[r2SCAN+rVV10] a free-standing (110) film of 3 cation layers cut from monoclinic (P21/c) ZrO2, bare (remark: not checked against measurements): mean Bader charge of the cations in cation layer 1 from the higher-vacuum-level face = 2.60 e, mean Bader charge of the cations in cation layer 2 from the higher-vacuum-level face = 2.65 e, mean Bader charge of the cations in cation layer 3 from the higher-vacuum-level face = 2.58 e
[r2SCAN+rVV10] a free-standing (111) film of 5 cation layers cut from rhombohedral (R3) HfO2, indexed on a 5.1 × 5.1 × 5.1 Å cell, with 4 H2O taken up on each face per 44 Å² cell, faces named by its polarization as cut (remark: not checked against measurements; the film left that phase as it relaxed, and what it became depends on the search): mean cation Bader charge Q_B in cation layer 1 from the positively polarised surface = 2.66 e, mean cation Bader charge Q_B in cation layer 2 from the positively polarised surface = 2.66 e, mean cation Bader charge Q_B in cation layer 3 from the positively polarised surface = 2.66 e, mean cation Bader charge Q_B in cation layer 4 from the positively polarised surface = 2.66 e, mean cation Bader charge Q_B in cation layer 5 from the positively polarised surface = 2.66 e
[r2SCAN+rVV10] free-standing Hf₀.₅Zr₀.₅O₂ slab (parent phase: antipolar orthorhombic Pbca, orientation: (010), cation layers: 6), Miller indices referred to a 10.0 × 5.2 × 5.1 Å cell, alternating Hf and Zr planes, 5 H₂O adsorbed per 51 Å² cell on each surface (remark: not checked against measurements; some molecules are loosely bound and turn easily; sensitive to the arrangement of H): mean Bader charge of the cations in cation layer 1 from the higher-vacuum-level face = 2.69 e, mean Bader charge of the cations in cation layer 2 from the higher-vacuum-level face = 2.67 e, mean Bader charge of the cations in cation layer 3 from the higher-vacuum-level face = 2.67 e, mean Bader charge of the cations in cation layer 4 from the higher-vacuum-level face = 2.67 e, mean Bader charge of the cations in cation layer 5 from the higher-vacuum-level face = 2.67 e, mean Bader charge of the cations in cation layer 6 from the higher-vacuum-level face = 2.69 e